DFT results

Calculations on pyrite-type GeN2 [Pa-3] (+0.5% biaxial strain in the (001) plane) with HSEsol yield a theoretical min. direct gap of 4.234 eV.